Computed values

We ran r²SCAN+rVV10 on MoFeSi [F-43m] and found that its density is 7.22 g/cm^3, its energy above the convex hull of competing phases is 129 meV/atom, its cohesive energy is 5.47 eV per atom and its total DOS at the Fermi energy is 0.04 per eV per atom.

When In3As2P [P3m1] is calculated with r²SCAN+rVV10, the density is 5.34 g/cm^3, the energy above the convex hull of competing phases is 5 meV/atom and the cohesive energy is 3.29 eV per atom.

We ran DFT-r2SCAN on HfIr3H [P4mm] and found that its density is 19.74 g/cm^3, its cohesive energy is 6.65 eV per atom and its total DOS at the Fermi energy is 0.243 per eV per atom.

When ScPt3B [Cmm2] is calculated with DFT-r2SCAN, the density is 14.38 g/cm^3, the cohesive energy is 6.35 eV per atom and the total DOS at the Fermi energy is 0.28 per eV per atom.